Crystal  Space group  Case  Functional  Result
Au3In3Sb  R-3  -  PBEsol  unit-cell edge length a 8.305 angstrom; length of lattice vector c 16.81 angstrom
triclinic Hg₅CdSeTe₅  #1  -  PBEsol  unit-cell edge length a 4.560 angstrom; b-axis length 7.888 angstrom; length of lattice vector c 12.05 angstrom
orthorhombic trichromium dicarbide  #63  Sn atom occupying a Cr lattice site (site 1 of 2), 1 of 18 replaced  r²SCAN  unit-cell edge length a 2.796 angstrom; b-axis length 9.212 angstrom; length of lattice vector c 7.088 angstrom; average bond length at the dopant site (4 nearest neighbors) 2.229 angstrom; atomic volume change ΔΩ/Ω0 3.535 %
rhombohedral Sr₈BaAs₆  #148  Sb atom occupying an As lattice site, 8.33% Sb-doped  PBEsol  unit-cell edge length a 9.111 angstrom; length of lattice vector c 20.43 angstrom; average bond length at the dopant site (8 nearest neighbors) 3.367 angstrom; atomic volume change ΔΩ/Ω0 1.675 %
Ca2Ag2SeTeF2  P4mm  -  HSE06  unit-cell edge length a 4.098 angstrom; length of lattice vector c 9.429 angstrom; D_calc 5.669 g/cm³; average distance from each atom to its closest neighbor 2.599 angstrom; average distance between Ca and its 4 nearest neighbours 2.398 angstrom
rhombohedral HfBi₂CaO₆  #146  -  r²SCAN  unit-cell edge length a 5.902 angstrom; length of lattice vector c 14.81 angstrom
monoclinic Zn₂Ag₇Ca₃  #12  -  r²SCAN  unit-cell edge length a 9.786 angstrom; b-axis length 5.650 angstrom; length of lattice vector c 9.528 angstrom
BaIr2  P4332  Cu substituting for Ir, 1 in 16  r²SCAN  unit-cell edge length a 6.741 angstrom; average bond length at the dopant site (3 nearest neighbors) 2.466 angstrom; atomic volume change ΔΩ/Ω0 -0.167 %
orthorhombic ZnCu₂SiSe₂Te₂  #42  -  HSE06  unit-cell edge length a 8.090 angstrom; b-axis length 8.257 angstrom; length of lattice vector c 11.55 angstrom; D_calc 5.457 g/cm³; average distance from each atom to its closest neighbor 2.429 angstrom; average distance between Cu and its 4 nearest neighbours 2.503 angstrom
tetragonal Au₂LaCa₂  #127  -  r²SCAN  unit-cell edge length a 7.943 angstrom; length of lattice vector c 4.423 angstrom; D_calc 7.294 g/cm³; average distance from each atom to its closest neighbor 3.091 angstrom; shortest nearest-neighbor distance 2.960 angstrom
D022 vanadium trialuminide  -  Ca atom occupying a vanadium lattice site, 1 of 9 replaced  r²SCAN  unit-cell edge length a 3.783 angstrom; length of lattice vector c 8.358 angstrom; average bond length at the dopant site (12 nearest neighbors) 2.858 angstrom; atomic volume change ΔΩ/Ω0 3.510 %
C40 chromium disilicide  -  vanadium atom occupying a Si lattice site, 1 of 18 replaced  r²SCAN  unit-cell edge length a 4.391 angstrom; length of lattice vector c 6.323 angstrom; average bond length at the dopant site (10 nearest neighbors) 2.522 angstrom; atomic volume change ΔΩ/Ω0 1.179 %
ZrSn2S5Se  Cm  Te substituting for S (site 2 of 5), 1 in 15  r²SCAN+D3(BJ)  unit-cell edge length a 13.76 angstrom; b-axis length 3.706 angstrom; length of lattice vector c 8.919 angstrom; average bond length at the dopant site (3 nearest neighbors) 2.859 angstrom; atomic volume change ΔΩ/Ω0 2.700 %
tetragonal Ru₄Ni  #139  -  PBEsol  unit-cell edge length a 2.648 angstrom; length of lattice vector c 18.34 angstrom; D_calc 11.96 g/cm³; average distance from each atom to its closest neighbor 2.593 angstrom; average distance between Ru and its 12 nearest neighbours 2.636 angstrom
tetragonal silver aluminium telluride  #122  B atom occupying an Al lattice site, 1 of 8 replaced  r²SCAN  unit-cell edge length a 6.338 angstrom; length of lattice vector c 11.90 angstrom; average bond length at the dopant site (4 nearest neighbors) 2.324 angstrom; atomic volume change ΔΩ/Ω0 -2.774 %
wurtzite-derived beryllium silicon nitride  -  Ge atom occupying a Si lattice site, 1 of 8 replaced  r²SCAN  unit-cell edge length a 4.992 angstrom; b-axis length 5.762 angstrom; length of lattice vector c 4.694 angstrom; average bond length at the dopant site (4 nearest neighbors) 1.837 angstrom; atomic volume change ΔΩ/Ω0 1.251 %
MgPdCuO4  Imma  Au substituting for Cu, 1 in 4  r²SCAN  unit-cell edge length a 5.842 angstrom; b-axis length 6.025 angstrom; length of lattice vector c 9.067 angstrom; average bond length at the dopant site (4 nearest neighbors) 2.019 angstrom; atomic volume change ΔΩ/Ω0 3.231 %
monoclinic Sn₃Ti₂SSe₉  #8  -  rVV10  unit-cell edge length a 13.66 angstrom; b-axis length 3.762 angstrom; length of lattice vector c 14.74 angstrom; D_calc 5.265 g/cm³; average distance from each atom to its closest neighbor 2.627 angstrom; lattice angle β of the conventional cell 95.80 degrees
monoclinic GdP₅  #11  Ca atom occupying a Gd lattice site, 1 of 6 replaced  PBEsol  unit-cell edge length a 4.764 angstrom; b-axis length 9.421 angstrom; length of lattice vector c 5.360 angstrom; average bond length at the dopant site (8 nearest neighbors) 2.970 angstrom; atomic volume change ΔΩ/Ω0 -1.490 %
monoclinic ZnGd₂O₄  #12  Ag atom occupying a Zn lattice site, 1 of 4 replaced  PBEsol  unit-cell edge length a 13.43 angstrom; b-axis length 3.606 angstrom; length of lattice vector c 9.828 angstrom; average bond length at the dopant site (2 nearest neighbors) 1.990 angstrom; atomic volume change ΔΩ/Ω0 0.750 %
monoclinic Mn₃TeO₈  #3  -  r²SCAN  unit-cell edge length a 4.503 angstrom; b-axis length 5.508 angstrom; length of lattice vector c 4.942 angstrom
rhombohedral Ba₃As₂O₈  #166  P atom occupying an O lattice site (2-fold site), 1 of 16 replaced  r²SCAN  unit-cell edge length a 5.799 angstrom; length of lattice vector c 22.08 angstrom; average nearest-neighbor distance at the doped site 2.175 angstrom; atomic volume change ΔΩ/Ω0 4.165 %
ZrIr  P21/m  -  r²SCAN  unit-cell edge length a 3.428 angstrom; b-axis length 4.338 angstrom; length of lattice vector c 9.993 angstrom
rhombohedral Zn₈BS₉  #160  dopants far apart  r²SCAN  unit-cell edge length a 11.34 angstrom; length of lattice vector c 18.22 angstrom; d_min(B–B) 6.033 angstrom